crystal  system  theory  d(Si–Ga) at the TS (bond formed) [Å]  d(Cl–Ga) at the TS (bond formed) [Å]  R(Si-Cl) in the transition-state geometry, bond broken [Å]  lower bound on ν_imag at the transition state [1/cm]
2×2 Ga adatom structure of clean GaN(0001)  reaction SiH2Cl2(g) → SiH2Cl* + Cl* (dissociative adsorption; SiH2Cl goes to the Ga adatom and Cl to the Ga rest atom) at an adatom and the nearest rest atom (bare Ga and bare Ga), 1.05 nm² cell  r2SCAN+rVV10  3.52  2.43  2.19  100